Calculated properties

HgZnCu4Cd2Ba2 (C222)
functional: BEEF-vdW
ΔEf: -0.13 eV/atom

BaSrZr2O6 (R3)
functional: r²SCAN+D3(BJ)
ΔEf: -3.54 eV/atom

potassium yttrium tetrafluoride (P4/mmm)
functional: G0W0+BSE
electron–hole binding energy of the lowest direct excitonic state: 2.099 eV
spectral position of the lowest-energy bright exciton: 8.929 eV
refractive index at 589 nm including excitonic effects: 1.521

In2Pb2STe4 (R3m)
functional: rVV10
density of states N(E) averaged over approximately EF ± 0.2 eV: 0.270 states/eV per atom
Hill-averaged shear modulus GH: 11.29 GPa
Hill-averaged Young's modulus: 30.59 GPa
elastic constant C11: 55.97 GPa
elastic constant C12: 29.72 GPa
elastic constant C13: 25.32 GPa